DFT results

[PBEsol] LuSi2NbO8 in I-4m2, +1.2% biaxial strain in the (100) plane: calculated minimum vertical band gap = 2.910 eV
[LDA] Cu2ClI in Amm2 (remark: doubtful: it relaxed to a cell whose proportions differ from the given one's by over 8%): ΔEf = -0.18 eV per atom